Ca$_6$Au (P2$_1$/m); r²SCAN; magnetic moment: 0.0 μB/atom
BaRuB (P4/nmm); r²SCAN (remark: the magnetic order is undecided); magnetic moment: 0.2 μB/atom